ωB97M-V/C-PCM//B3LYP-D4 predicts that the aqueous oxidation of the Si-C bond of Si(OSiH3)(OH)2-CH3 (a cluster model of a low-k organosilicate) by H2O2 with F⁻ (3 further explicit waters, etchant at 1 mol/L, its parts already together, multistep oxidation) (remark: this method missed its lab check) has a ΔG(separated reactants → reactant complex) at 25 °C of 7.9 kJ mol⁻¹, a free energy of TS1 (Si–O formation with H transfer) relative to the isolated reactants at 25 °C of 78.3 kJ mol⁻¹, a free energy ΔG of the reaction intermediate referenced to infinitely separated reactants (adduct, 25 °C) of 58.7 kJ mol⁻¹, a Gibbs energy of the second transition state relative to the separated reactants (C-O forms, Si-C breaks, O-O breaks and 2 H transfers, 25 °C) of 160.6 kJ/mol and a G(product complex) − G(separated reactants) at 25 °C of -333.7 kJ mol⁻¹.